Simulation summary

With PET-OMat-S (machine-learned potential), we obtain for La2Sc2Sb2P in No. 139 an E_form of -1.1 eV per atom.
With DFT (LDA), we obtain for W2MoVS8 in Imm2 (remark: doubtful) an average DOS within approximately ±0.4 eV of the Fermi level of 0.280 states/eV per atom.
Calculations on the (111) surface of Cs2PoAt6 in Fm-3m (20.7 Å film) with hybrid DFT (HSE06) yield a specific surface energy of 0.0 J/m².
With DFT-PBEsol, we obtain for the (1 1 0) facet of Co5Si in No. 123 (3.6 Å film) a net magnetization of 1.1 μB/atom.